{"formula": "dangling orbital on arsenic back-bonded to two Ga atoms close to where Al2O3 meets the As-terminated (001) face of GaAs", "case": "0.7 Å into the GaAs from interface 1, the upper As-terminated (001) face of GaAs against Al2O3, total charge 0, reaction: among the atoms of As-H + HF, a step that breaks As-H and F-H and forms As-As and H-H", "xc": "RPBE", "remark": "one path at one site in one model; a more direct path may be much lower; a doubtful saddle; no saddle lies above both ends; not checked against measurements", "energy at the top of the reaction barrier, taking the isolated uncharged passivated site plus HF in vacuum as zero [eV]": 0.43}